Computed values

Calculations on an isolated sheet of NiS2 (#14) (2 ML) with vdW-DF3-opt2 yield an E_vac − E_CBM of 4.82 eV.